Within transition-state theory on optB88-vdW//r²SCAN+rVV10 (no better than guessing on published processes), the initial uptake of (2,4-dimethylpentadienyl)(ethylcyclopentadienyl)ruthenium after the inhibitor 3-hexyne (100 Pa; a full layer wherever it stays) on bare Ru(0001) versus methylated amorphous SiO2 (a model of SiOCH), with 2.8 Si-CH3 and 1.4 OH per nm² (precursor at 10 Pa) (remark: r2SCAN+rVV10 missed its lab check on sticking probabilities; first steps on ideal surfaces, not a film's selectivity; one patch of a glass that a learned potential made; the slab may have a lower form; this approach missed its lab check on selectivity; uptake on Ru(0001) is rough; uptake on SiOCH may be too low) is found to have a log10 of the uptake rate on Ru(0001) over that on SiOCH (250 °C) of -11.4 and a log10 of the uptake rate on Ru(0001) over that on SiOCH (350 °C) of -9.9.